Computed values

Compound & System & Method & Remark & Result \\
\hline
InGaZnO4 in the amorphous phase & O atom (bonded to 1 In, 1 Ga and 2 Zn at 1.83 to 2.28 Å), pristine, quenched model 2 & HSE06 on r2SCAN geometries & such values missed their lab check; a learned potential made the glass & quadrupole coupling C_Q of ¹⁷O 2.20 MHz \\
aqueous oxidation of the Si-Si bond of SiH3-SiH3 (a cluster model of silicon) by H2O2 with F⁻ & 1 mol dm⁻³ preassociated etchant, 3 further water molecules treated explicitly, oxidation in more than one elementary step & PBE0-D3(BJ)/SMD//B3LYP-D4 & this method missed its lab check & Gibbs energy barrier at 25 °C (largest rise from the reactants or any minimum reached first) 90.2 kJ/mol; log10 of the Eyring rate per bond in s⁻¹ (25 °C, 1 mol/L of preassociated etchant) -3.0 \\
amorphous gallium zinc oxide with an atomic Ga:Zn ratio of 5:1 & Ga atom (with a share of the trapped electrons; neighbours O at 1.87, 1.91 and 1.97 Å; nearest metal Ga at 2.43 Å; 1.85 Å from the defect) at an O vacancy holding one H (charge -1; as H on metal; the missing O was bonded to 3 Ga; nearest metals Ga at 1.6 Å, Ga at 1.8 Å, Ga at 2.1 Å, Ga at 3.4 Å and Ga at 3.4 Å) & LAK ΔSCF on r2SCAN geometries & not checked against measurements; a learned potential made the glass; metals trap two of the electrons, and in HSE06 such forms are almost never as stable as charge +1; without the cell's charged background, about 0.2 eV higher per unit of positive charge & core-level Ga 2p binding-energy shift (relative to its element's mean in the defect-free film) -0.59 eV \\
slab model of the orthorhombic Pca21 Hf0.5Zr0.5O2 (100) surface (free-standing, 6 cation layers) & polar axis along c, alternating Hf/Zr layers, 1 extra O per 26 Å² on each face, bound as peroxide & r2SCAN+rVV10 & the same calculation in HSE06 missed its lab check; the k-mesh can miss a band edge & ionisation energy (from the bulk band edge, polarization's positive face) 7.64 eV; ionisation energy (from the bulk band edge, polarization's negative face) 7.83 eV \\